Formula, Space group, Case, Method, Remark, Result
ZrAg4, C2/m, -, HSE, -, mean atomic volume 18.4 Å^3/atom
La3In4Ge, I4/mcm, "Sn substituting for In, 1 in 16", HSE, -, substitution energy E_sub -0.54 eV
BiAlO3 (bismuth aluminum oxide), -, "(001)-oriented slab, approximately 10 Å thick, indexed in the ordered unit cell, with Ga on the outermost Bi sites", DFT-LDA, -, electron affinity 4.00 eV
Mg2Al2Se5 (magnesium aluminum selenide), P-3m1, "In_Al center, 1 out of 8", rev-vdW-DF2, -, substitution energy E_sub 0.96 eV
Ba2Sr4Bi3O2, I4/mmm, "(101) surface, 14.9 Å film", r²SCAN, -, electronic DOS in a window of about ±0.2 eV centered on the Fermi energy 0.597 states/eV per atom
antiperovskite Ca3SnO, Pm-3m, "Cl substituting for O, 1 in 7", r²SCAN, doubtful, substitution energy E_sub 3.96 eV
Rb2PdH2 (rubidium palladium hydride), I4/mmm, -, r²SCAN, -, theoretical band gap Eg 1.34 eV
V3Al2C (vanadium aluminum carbide), P4132, "N_C center, 1 out of 4", GGA-PBEsol, -, electronic DOS in a window of about ±0.4 eV centered on the Fermi energy 0.545 states/eV per atom
Mg6ZnIn2 intermetallic, P-62m, "(10-10) surface, 21.0 Å thin film", rev-vdW-DF2, -, workfunction 3.99 eV
Co2PtPdSi2, P4mm, "Fe substituting for Co, 12.5% Fe", r²SCAN, -, electronic DOS in a window of about ±0.4 eV centered on the Fermi energy 0.573 states/eV per atom; spin polarisation of the electronic states near the Fermi level -30.75 %; net spin magnetization integrated over the cell 5.248 μB; max. atomic spin moment ms 2.665 μB
IMg2Pb4Se5, P2/m, small pair separation, r2SCAN+SOC, "doubtful: the cells may differ in a second way, such as a distortion that only some of them made, so their differences needn't come from the stated change", defect–defect interaction energy (negative if attractive) -0.212 eV
Ca6YSe8 (calcium yttrium selenide), Fm-3m, "neutral H_i center, 30-atom cell, chemical potentials of the pure elements", GGA-PBEsol, -, energy of formation -0.41 eV
ScAgAs2 (scandium silver arsenide), P4/nmm, "(101) surface, 10.7 Å thin film", r²SCAN, -, surface energy γ 1.05 J/m2
CS2SeY4, P2/m, -, BLYP, doubtful: it includes the strain energy of another functional's geometry, formation energy per atom -1.67 eV/atom
Al3GaN2P2, Cm, "(010) surface, 3.5 Å thin film", HSE, -, electron affinity 2.76 eV
Ag3NbS2Se2, Cmm2, "Mo_Nb center, 1 out of 4", DD-r2SCANH, -, net spin magnetization integrated over the cell 1 μB; max. atomic spin moment ms 0.843 μB
Sc4Zr5 intermetallic, I4/mmm, "(110) surface, 20.2 Å thin film", DFT-LDA, doubtful: it includes the strain energy of another functional's geometry, surface energy γ 1.38 J/m2
hexagonal WO3, P6/mmm, "Cu substituting for W, 11.1% Cu", BEEF-vdW, "doubtful: the moment doesn't fit the electron count, so bands are partly filled on this k-mesh", theoretical highest occupied to lowest unoccupied eigenvalue gap 0.000 eV
2H-WTe2, P63/mmc, "neutral W vacancy, 24-atom cell, Te-rich", optB88-vdW, doubtful: it includes the strain energy of another functional's geometry, energy of formation 2.19 eV
Ir4Rh intermetallic, R-3m, "(10-11) surface, 4.7 Å thin film", r²SCAN, -, workfunction 5.38 eV
SrCuBi, P-6m2, "(11-20) surface, 4.5 Å film", r²SCAN, -, surface energy γ 0.70 J/m2
CdHg2Zn3Te6 (cadmium mercury zinc telluride), Cm, "neutral Hg_i center, 36-atom supercell", HSE, -, theoretical widest band gap in the vicinity of the Fermi level 0.777 eV; theoretical highest occupied to lowest unoccupied eigenvalue gap 0.777 eV
Ca2O6SbSc, P21/c, "As_Sb center, 1 out of 4", SevenNet-l3i5 (machine-learned potential), -, substitution energy E_sub 1.13 eV
TaW2Mo intermetallic, F-43m, -, r2SCAN+SOC, -, formation energy per atom -0.11 eV/atom